CrTi₃Se₆S₂ in #166 | r2SCAN+rVV10 | volumetric swelling on magnesium uptake: 6.4 % | average Mg intercalation voltage: 1.31 V | mean magnesium binding energy at interstitial sites: 2.62 eV | energy of the Mg-filled structure relative to competing phases: 55 meV per atom